Formula; Space group; Method; Result
Ta-Ni-Pt compound Ta4NiPt; P4/mcc, no. 124; r²SCAN; "average volume of tantalum atoms by Bader partitioning 16.2 Å^3; average volume of nickel atoms by Bader partitioning 14.8 Å^3; average volume of platinum atoms by Bader partitioning 19.6 Å^3"
Y2SiB3; Fmmm; r²SCAN; "average volume of yttrium atoms by Bader partitioning 14.3 Å^3; average volume of silicon atoms by Bader partitioning 15.9 Å^3; average volume of boron atoms by Bader partitioning 12.5 Å^3"